## aqueous [Co(P2O7)(H2O)4]²⁻ ion, octahedral, quartet, ligand bound by 2 phosphoryl O; ligand, in any protonation state: pyrophosphate
B3LYP-D4/C-PCM with no outer waters results
bond length from Co to the ligand's phosphoryl O: 2.077 Å
shortest bond length from Co to water: 2.151 Å
longest bond length from Co to water: 2.163 Å